Computed values

* monoclinic lanthanum orthotantalate, niobium dopant on a tantalum site ($\mathrm{Nb_{Ta}}$), on 1 of 4 sublattice sites: SevenNet-0 (machine-learned potential) substitution energy 1.16 eV
* TiSn2Pt2Se10 [P3m1], Nb substituting for Pt (site 1 of 2), 1 in 6: DFT-r2SCAN (remark: doubtful: the moment doesn't fit the electron count, so bands are partly filled on this k-mesh) net spin magnetization integrated over the cell 0.786 μ_B, highest spin moment of any atom 0.558 μ_B
* A-lanthanum(III) oxide, silicon dopant on an oxygen site ($\mathrm{Si_{O}}$) (6-fold site), 11.1% Si doping: DFT-PBEsol net spin magnetization integrated over the cell 2 μ_B
* RhPdBi4 [P4/mmm], (101) surface, 7.7 Å film: r2SCAN+SOC work function 4.15 eV
* intermetallic Ag$_2$Cu$_7$(001) [Immm], 12.5 Å slab: GAM (remark: doubtful) density of states within about 0.2 eV of the Fermi energy 0.328 states/eV per atom
* intermetallic Co$_4$Ni$_3$Pd [P$\bar{6}$m2]: PET-OMat-S (machine-learned potential) C44 67.94 GPa, highest phonon frequency at q = 0 for the cell used in the calculation 294.7 cm⁻¹, mixing energy relative to CoNi and CoPd in the P$\bar{6}$m2 structure 12.14 meV per atom, Voigt-Reuss-Hill Poisson ratio ν$_{VRH}$ 0.305, v$_L$ (polycrystal) 5.580 km s⁻¹, aggregate shear-wave velocity V$_S$ 2.956 km s⁻¹
* Sr$_6$SeTe$_5$ [C2/m], bismuth dopant on a tellurium site ($\mathrm{Bi_{Te}}$) (site 1 of 3), on 1 of 15 sublattice sites: WC net spin magnetization integrated over the cell 0.993 μ_B, highest spin moment of any atom 0.515 μ_B
* intermetallic ZrPt$_6$Al [P4/mmm]: DFT-r2SCAN lattice constant a 3.976 Å, lattice constant c 7.860 Å